Task: estimate the r2SCAN result for Ti₃GeO (space group Pm3̄m).
Answer: formation energy -1.33 eV per atom

Q: What does r2SCAN+SOC give for CaYLi2Sn2 (space group P-3m1) (remark: doubtful: it includes the strain energy of another functional's geometry)?
A: The formation energy is -0.70 eV per atom.

Q: What does LDA give for Mg2ZnCdO4 (space group C2/m) (remark: doubtful: it includes the strain energy of another functional's geometry)?
A: The formation energy is -2.18 eV per atom.

Q: What does PET-OMAD-S (machine-learned potential) give for AuZn₅ (space group P2₁/m) (remark: doubtful: it relaxed to a cell whose proportions differ from the given one's by over 8%)?
A: The formation energy is -0.11 eV per atom.

Task: estimate the PBEsol result for CoPdNi₄ (space group C2/m).
Answer: formation energy 0.05 eV per atom

Q: What does r2SCAN+D3(BJ) give for C₂₃H₁₁F₅Se₂S₂ (space group P1̄)?
A: The formation energy is -0.19 eV per atom.

Task: estimate the LDA result for NiCu₁₅ (space group P6̄m2) (remark: doubtful: it includes the strain energy of another functional's geometry).
Answer: formation energy 0.03 eV per atom

Task: estimate the vdW-DF-cx result for BAl₃P₂As₂ (space group Cmm2).
Answer: formation energy -0.33 eV per atom

Q: What does PET-OMat-S (machine-learned potential) give for Au₂MgGeS₄ (space group Pmn2₁)?
A: The formation energy is -0.44 eV per atom.

Q: What does MACE-MPA-0 (machine-learned potential) give for VRhCoIr (space group Pmmm)?
A: The formation energy is -0.34 eV per atom.

Task: estimate the SevenNet-0 (machine-learned potential) result for Rb₄AgH₅ (space group R3̄m).
Answer: formation energy -0.01 eV per atom

Q: What does r2SCAN give for BaAgNaSe₂ (space group Cmme)?
A: The formation energy is -1.22 eV per atom.

Task: estimate the r2SCAN result for Nb₃VC₃ (space group R3m).
Answer: formation energy -0.65 eV per atom

Task: estimate the HSE06 result for Ga₃AlNAs₃ (space group R3m) (remark: doubtful: it includes the strain energy of another functional's geometry).
Answer: formation energy -0.27 eV per atom

Task: estimate the LDA result for BaPdGa₆ (space group P4/mmm) (remark: doubtful: it includes the strain energy of another functional's geometry).
Answer: formation energy -0.51 eV per atom

Q: What does rVV10 give for ordered NbS₀.₅Se₀.₅Te (space group P3m1)?
A: The formation energy is -0.66 eV per atom.